First-principles data

formula  space group  case  functional  remark  result
B-Ta2O5  C2/c  lanthanum dopant on a tantalum site  r²SCAN  this charge state isn't settled  Bader charge of the La atom (defect charge +4) 2.27 e
Ti site occupied by La in a stack of amorphous HfO2 between two TiN(001) contacts  -  0.7 Å from the electrode's outer plane at interface 1, at a site bonded to 5 N + 1 O, 8.6×10¹³ per cm²  HSE  one site in one model  Bader charge of the La atom 1.94 e
LaCl3(10-10)  -  top La atom (originally bonded to 8 Cl) carrying 2 dmae (the surface has 2 Cl fewer; dmae = 2-dimethylaminoethoxide), 1.96 nm² cell  r2SCAN+rVV10  -  Bader charge of the La atom 2.17 e; total Bader charge of the ligands -1.30 e; outward displacement of the La atom -0.13 Å; length of the La atom's shortest bond to the surface 2.87 Å; number of the La atom's remaining bonds to the surface 6
B-Nb2O5  C2/c  lanthanum dopant on a niobium site  r²SCAN  -  Bader charge of the La atom (defect charge +2) 2.25 e; Bader charge of the La atom (defect charge +1) 2.24 e; Bader charge of the La atom (defect charge 0) 2.24 e; Bader charge of the La atom (defect charge -2) 2.20 e